- ordered WS1.5Te0.5 (P2/m, monoclinic), two-dimensional structure, 2L: rev-vdW-DF2 ionization potential 5.58 eV
- (110)-oriented BaO3Sn2 surface (C2/c, monoclinic), 10.0 Å thick: r2SCAN ionization potential 4.63 eV
- (100)-oriented AuOY surface (P4/nmm, tetragonal), 5.7 Å thick: r2SCAN+rVV10 ionization potential 3.78 eV
- (010)-oriented As3GeInZn surface (Cm, monoclinic), 8.2 Å thick: HSE06 ionization potential 5.29 eV